Simulation summary

r²SCAN run on Ti2Si (space group I4/mcm, #140), (100) facet, top layer a half layer of Si, then Ti finished: WF = 4.1 eV
r²SCAN run on Ru3SrO9 (space group P21/m, #11), (001) facet, top layer a half layer of O, then 2 O and Ru2O finished: WF = 6.6 eV
r²SCAN run on rock salt ZrN (space group Fm-3m, #225), (100) facet, top layer ZrN, then ZrN finished: WF = 2.1 eV [experimental value: ZrN (Fm-3m): work function 3.9 eV]
r²SCAN run on YNiP (space group P63/mmc), (10-14) surface, ending in NiP over 2 Y finished: WF = 3.6 eV
r²SCAN run on V2Zr2C3 (space group C2/m, #12), (100) facet, top layer C, then Zr finished: WF = 5.3 eV
r²SCAN run on Sn2Sc6O (space group Fm-3m, #225), (110) facet, top layer a half layer of Sc, then Sc2Sn2O finished: WF = 3.3 eV
r²SCAN run on Rh3SmC (space group Pm-3m, #221), (100) facet, top layer Rh2C, then SmRh finished: WF = 5.3 eV
r²SCAN run on tetragonal YSi2, (103) facet, top layer Si, then YSi finished: WF = 4.3 eV [experimental value: YSi2 (phase not stated): work function 3.26 eV]
r²SCAN run on CaMnIrGe2 (space group I-4m2), (001) surface, ending in Ca over Ge finished: WF = 2.5 eV
r²SCAN run on RhNi2Mn3P3 (space group Amm2, #38), (010) facet, top layer Mn, then P finished: WF = 4.1 eV
r²SCAN run on UPt4Au (space group F-43m), (100) surface, ending in half a plane of Au over 2 Pt finished: WF = 5.0 eV
r²SCAN run on NbHf4C5 (space group R-3m, #166), (10-11) facet, top layer Hf, then C, C and Nb finished: WF = 4.2 eV